Simulation summary

DFT (r2SCAN) predicts that V3C2 (#11) has a nearest neighbours (V–C) of 1.97 Å.